When vacancy-mediated Mo diffusion in cubic platinum dialuminide in Fm-3m, #225 (on the Al sublattice, in a pair with one Al vacancy) is calculated with PBEsol on r2SCAN geometries, the magnetic moment of Mo (at the transition state) is 0.56 μB.